First-principles data

* VFeSb(11-20) surface in No. 194, t_film = 8.7 Å: r2SCAN+rVV10 (remark: doubtful: the run may have ended in a false, metastable or unconverged electronic or spin state) net moment 1.19 μB/atom
* ordered Ba₀.₅Sr₁.₅Zn in No. 99, lanthanum at the strontium position (13-fold site), sublattice concentration 1/12: HSE density of states within about 0.4 eV of the Fermi level 0.773 states/eV per atom
* AgIn₈(100) surface in No. 139, t_film = 9.8 Å: r²SCAN work function 3.96 eV
* Ni₃InSn₂ in No. 191, neutral vacancy on the tin sublattice, relative to the pure elements, supercell of 36 atoms: PET-OMat-S (machine-learned potential) defect formation energy 1.94 eV